{"formula": "Ge(111) capped by a monolayer of H, one on each topmost Ge", "case": "etch step (*Ge)GeCl3 + Cl(g) → *Ge• + GeCl4(g) (Cl• breaking the last Ge-Ge back bond; once the site has reacted with 2 HCl), 1.25 nm² slab cell", "xc": "HSE06-D3(BJ)//r2SCAN+rVV10", "remark": "this method missed its lab check on barriers; a barrierless path may exist; its electronic state is in doubt; semilocal DFT tends to lower or remove radicals' barriers; without the halogen atom's spin-orbit coupling", "ΔE_TS (relative to the separated reactants) [eV]": 0.17}
{"formula": "Si(100)-(2×1):Cl with one Cl on each dimer atom", "case": "etch step Cl(g) → Cl (on its neighbour Si), with none of the surface's bonds parted (the first reaction of Cl• near the C-Si back bond of (*Si)2(*SiCl)CCl; C in place of the reacting Si atom), 1.18 nm² slab cell", "xc": "r2SCAN+rVV10", "remark": "this method missed its lab check on barriers; another bond may react more easily; its electronic state is in doubt; semilocal DFT tends to lower or remove radicals' barriers; the etchant has already bound at the start; the saddle may be that of another motion; without the halogen atom's spin-orbit coupling", "ΔE_TS (relative to the separated reactants) [eV]": -1.30}
{"formula": "amorphous HfAl2O5", "case": "reaction Al-O + H2 → Al-H + H-O of one molecule with one Al-O bond, at one 1.82 Å bond picked as typical, with the attacked Al bonded to 5 O, and the leaving O to 3 Al at angles of 98° and 132° to the bond", "xc": "r2SCAN on r2SCAN+rVV10 geometries", "remark": "barely checked against measurements; a learned potential made the glass; other bonds change too; probably about 0.2 eV too low, to judge by coupled cluster on molecules; the search is unsure in glasses with a metal; the attacked bond doesn't fully break", "TS energy (relative to the isolated molecule and bare glass) [eV]": 2.70, "reaction barrier measured from the molecule's most stable state beside the bond [eV]": 1.45}
{"formula": "GeSe glass", "case": "reaction Ge-Se + HCl → Ge-Cl + H-Se of one molecule with one Ge-Se bond, single typical bond, r = 2.4 Å, nearest neighbors 2 Se + 2 Ge for the attacked Ge and 2 Ge for the leaving Se, θ(Ge–Se–Ge) = 96°", "xc": "PBE0-D3(BJ) on r2SCAN+rVV10 geometries", "remark": "barely checked against measurements; a learned potential made the glass; other bonds change too; probably about 0.2 eV too low, to judge by coupled cluster on molecules; the highest of 2 saddles; the attacked bond doesn't fully break", "TS energy (relative to the isolated molecule and bare glass) [eV]": 1.41, "reaction barrier measured from the molecule's most stable state beside the bond [eV]": 1.44}
{"formula": "amorphous GeS2", "case": "reaction Ge-S + HCl → Ge-Cl + H-S of one molecule with one Ge-S bond, at one 2.21 Å bond picked as typical, with the attacked Ge bonded to 4 S, and the leaving S to 2 Ge at an angle of 98° to the bond", "xc": "r2SCAN+rVV10", "remark": "barely checked against measurements; a learned potential made the glass; probably about 0.2 eV too low, to judge by coupled cluster on molecules; leaves out any barrier to the bond's final parting", "TS energy (relative to the isolated molecule and bare glass) [eV]": 1.12, "reaction barrier measured from the molecule's most stable state beside the bond [eV]": 0.90}
{"formula": "non-crystalline SiOCN with 11 atom % H (represented by Si40O40N18C10H14)", "case": "reaction Si-C + H2S → Si-SH + H-C of one molecule with one Si-C bond, minimum over the sampled bonds of this type", "xc": "r2SCAN on r2SCAN+rVV10 geometries", "remark": "barely checked against measurements; the glass is a bond-switching model; probably about 0.2 eV too low, to judge by coupled cluster on molecules; includes a lasting rearrangement of the glass", "TS energy (relative to the isolated molecule and bare glass) [eV]": 1.52}
{"formula": "α-cristobalite SiO2(101) with 4.9 single Si-OH groups per nm²", "case": "reaction O-W(NtBu)2(NMe2)* + OH → O-W(NtBu)2(OH)* + NMe2 (ligand's substitution by a radical; following O-H* + W(NtBu)2(NMe2)2 → O-W(NtBu)2(NMe2)* + HNMe2; the grafted W is bonded to one O of the surface), in-plane supercell area 1.63 nm²", "xc": "HSE06-D3(BJ)//r2SCAN+rVV10", "remark": "not checked against measurements; depends on whether the radical takes a hydrogen bond", "energy of the transition state above the separated reactants [eV]": -1.24, "E_b,rev referenced to the adsorbed products [eV]": 0.39}
{"formula": "amorphous SiO2 with one OH group to six Si (modelled as Si36O75H6)", "case": "reaction Si-OH + H2S → Si-SH + H2O of one molecule with one Si-OH bond, lowest found in a search over such bonds", "xc": "PBE0-D3(BJ) on r2SCAN+rVV10 geometries", "remark": "barely checked against measurements; the glass is a bond-switching model; probably about 0.2 eV too low, to judge by coupled cluster on molecules", "TS energy (relative to the isolated molecule and bare glass) [eV]": 1.24}
{"formula": "Si52N56H16 model of Si-rich a-SiN:H with 13% hydrogen content", "case": "reaction Si-Si + H2 → Si-H + H-Si of one molecule with one Si-Si bond, bond length 2.37 Å (site chosen for a low product energy), attacked Si bonded to 3 N and 1 Si, leaving Si bonded to 3 N and 1 Si, angles to the bond 98°, 98° and 117°", "xc": "PBE0-D3(BJ) on r2SCAN+rVV10 geometries", "remark": "barely checked against measurements; the glass is a bond-switching model; probably about 0.2 eV too low, to judge by coupled cluster on molecules; the highest of 2 saddles", "TS energy (relative to the isolated molecule and bare glass) [eV]": 2.89, "reaction barrier measured from the molecule's most stable state beside the bond [eV]": 3.01}
{"formula": "Si32C16O48H32 supercell representing OSG (SiCOH) with one CH2 bridge per three oxygen bridges", "case": "reaction Si-O + CH3OH → Si-OCH3 + H-O of one molecule with one Si-O bond, mean value for 3 representative bonds", "xc": "r2SCAN on r2SCAN+rVV10 geometries", "remark": "barely checked against measurements; the glass is a bond-switching model; probably about 0.2 eV too low, to judge by coupled cluster on molecules; a higher saddle may lie on the way; at some sites a higher saddle may lie on the way", "TS energy (relative to the isolated molecule and bare glass) [eV]": 2.12, "reaction barrier measured from the molecule's most stable state beside the bond [eV]": 2.42}
{"formula": "borosilicate glass with four B to 15 Si (modelled as Si30B8O72)", "case": "reaction Si-O + HCl → Si-Cl + H-O of one molecule with one Si-O bond, at one 1.62 Å bond picked for a low transition state, with the attacked Si bonded to 4 O, and the leaving O to 2 Si at an angle of 127° to the bond", "xc": "PBE0-D3(BJ) on r2SCAN+rVV10 geometries", "remark": "barely checked against measurements; the glass is a bond-switching model; probably about 0.2 eV too low, to judge by coupled cluster on molecules", "TS energy (relative to the isolated molecule and bare glass) [eV]": 0.83, "reaction barrier measured from the molecule's most stable state beside the bond [eV]": 1.26}
{"formula": "low-k organosilicate glass (SiCOH) with a 1:3 CH3:Si ratio (Si30C10O55H30 supercell)", "case": "reaction Si-CH3 + CH3OH → Si-OCH3 + CH4 of one molecule with one Si-CH3 bond, minimum over the sampled bonds of this type", "xc": "r2SCAN on r2SCAN+rVV10 geometries", "remark": "barely checked against measurements; the glass is a bond-switching model; probably about 0.2 eV too low, to judge by coupled cluster on molecules", "TS energy (relative to the isolated molecule and bare glass) [eV]": 1.55}